Calculated properties

SrRu3O9 (P6/mmm, no. 191) by r2SCAN => V/N 13.2 Å³ per atom
LiLa8Ag7O16 (P-1, no. 2) by r2SCANh => V/N 19.2 Å³ per atom